Computed values

Task: estimate the HSE06 result for a neutral vacant oxygen site (Va_O) (2-fold site) in orthorhombic BaPbHf₂O₆ [No. 38] (30-atom cell, chemical potentials of the pure elements).
Answer: ΔE_f 5.23 eV

Task: estimate the r2SCAN+rVV10 result for a neutral vacant carbon site (Va_C) in trigonal KAg₃CdC₆N₆ [No. 149] (34-atom cell, chemical potentials of the pure elements) (remark: doubtful: it includes the strain energy of another functional's geometry).
Answer: ΔE_f 3.40 eV

Q: What does PET-OMat-S (machine-learned potential) give for a neutral vacant cobalt site (Va_Co) in cubic TaIrCo₄ [No. 216] (24-atom cell, chemical potentials of the pure elements)?
A: The ΔE_f is 1.19 eV.

Task: estimate the PET-OMAD-S+D3(BJ) (machine-learned potential) result for a neutral vacant selenium site (Va_Se) (site 6 of 6) in trigonal ordered Sn₀.₇₅Ge₀.₂₅S₀.₅Se₁.₅ [No. 156] (36-atom cell, chemical potentials of the pure elements) (remark: doubtful: it relaxed to a cell whose proportions differ from the given one's by over 8%).
Answer: ΔE_f 0.82 eV

Task: estimate the PBEsol result for a neutral vacant palladium site (Va_Pd) in tetragonal MoPd₂ [No. 139] (27-site supercell, μ_Pd at the Pd-rich limit).
Answer: ΔE_f 2.35 eV

Task: estimate the r²SCAN result for a neutral vacant gold site (Va_Au) in monoclinic Rb₄Au₂O [No. 12] (35-atom cell, chemical potentials of the pure elements).
Answer: ΔE_f 0.62 eV

Q: What does BEEF-vdW give for a neutral vacant iron site (Va_Fe) in orthorhombic TiFeSi [No. 62] (24-atom cell, chemical potentials of the pure elements) (remark: doubtful: it includes the strain energy of another functional's geometry)?
A: The ΔE_f is 1.94 eV.

Q: What does PET-OMat-S (machine-learned potential) give for a neutral Al-on-Nb antisite (site 2 of 2) in Ti3Nb2Ru6Al [Pmm2] (24-atom cell, from the pure elements)?
A: The ΔE_f is -1.44 eV.

Task: estimate the r²SCAN result for a neutral Si vacancy (site 3 of 3) in NbSi7C8 [P-4m2] (64-atom cell, from the pure elements).
Answer: ΔE_f 4.49 eV

Task: estimate the r²SCAN result for a neutral Sb-on-In antisite (site 1 of 4) in In4AsSb3 [Pm] (32-atom cell, from the pure elements) (remark: doubtful).
Answer: ΔE_f 1.61 eV

Q: What does MACE-MPA-0 (machine-learned potential) give for a neutral iron-on-antimony antisite defect (Fe_Sb) (next to 2 Co and 1 Fe) in monoclinic FeCoSb₄ [No. 10] (24-atom cell, chemical potentials of the pure elements)?
A: The ΔE_f is 2.46 eV.

Q: What does PET-OMAD-S (machine-learned potential) give for a neutral vacant platinum site (Va_Pt) in monoclinic PtPdSi₂ [No. 11] (32-atom cell, chemical potentials of the pure elements)?
A: The ΔE_f is 2.33 eV.

Task: estimate the r²SCAN result for a neutral magnesium-on-tin antisite defect (Mg_Sn) in rhombohedral Mg₄Ag₃Sn [No. 166] (32-atom cell, chemical potentials of the pure elements).
Answer: ΔE_f 0.25 eV

Q: What does r²SCAN give for a neutral vacant copper site (Va_Cu) in hexagonal Ca₂Cu₃Ge [No. 194] (36-atom cell, chemical potentials of the pure elements)?
A: The ΔE_f is 0.79 eV.

Q: What does PBEsol give for a neutral carbon-on-silicon antisite defect (C_Si) in hexagonal V₂CSi [No. 194] (32-atom cell, chemical potentials of the pure elements)?
A: The ΔE_f is 2.96 eV.

Task: estimate the r²SCAN result for a neutral vacant silicon site (Va_Si) (site 4 of 5) in trigonal ordered Sn₀.₃₇₅Si₀.₆₂₅ [No. 156] (32-site supercell, μ_Sn at the Sn-rich limit).
Answer: ΔE_f -0.11 eV

Task: estimate the HSE06 result for a neutral oxygen interstitial (Oᵢ) in rhombohedral CaMg₃Bi₃ [No. 148] (28-atom cell, chemical potentials of the pure elements) (remark: doubtful: it includes the strain energy of another functional's geometry).
Answer: ΔE_f -3.84 eV

Task: estimate the PET-OMat-S (machine-learned potential) result for a neutral vacant tellurium site (Va_Te) (site 2 of 2) in a sheet of ordered InTe₀.₂₅Se₀.₃₇₅S₀.₃₇₅ (32-atom cell, chemical potentials of the pure elements).
Answer: ΔE_f 1.51 eV

Q: What does MACE-MPA-0 (machine-learned potential) give for a neutral Ba vacancy in Ba4ScBi3O12 [Im-3m] (40-atom cell, from the pure elements) (remark: doubtful: the cell's symmetry or starting geometry may have kept it from a lower structure)?
A: The ΔE_f is 6.25 eV.

Q: What does vdW-DF-cx give for a neutral Zn-on-Pt antisite in Pt2PdZn4 [I4/mmm] (28-atom cell, from the pure elements) (remark: doubtful: it includes the strain energy of another functional's geometry)?
A: The ΔE_f is 1.28 eV.

Q: What does SevenNet-0 (machine-learned potential) give for a neutral vacant sulfur site (Va_S) in tetragonal Tl₆SBr₄ [No. 128] (44-atom cell, chemical potentials of the pure elements)?
A: The ΔE_f is 1.04 eV.

Task: estimate the r2SCAN+D4+SOC result for a neutral Sb-on-Te antisite (site 1 of 3) in Sb2SeTe2 [P-1] (30-atom cell, from the pure elements) (remark: doubtful: it includes the strain energy of another functional's geometry).
Answer: ΔE_f 0.76 eV

Task: estimate the PET-OMAD-S (machine-learned potential) result for a neutral rhodium-on-titanium antisite defect (Rh_Ti) in tetragonal TiRh₅As [No. 123] (28-atom cell, chemical potentials of the pure elements).
Answer: ΔE_f 2.97 eV

Q: What does PET-MAD-S 1.6 (machine-learned potential) give for a neutral hydrogen interstitial (Hᵢ) in tetragonal Ti₃Cu₂Al [No. 123] (24-atom cell, chemical potentials of the pure elements)?
A: The ΔE_f is -0.24 eV.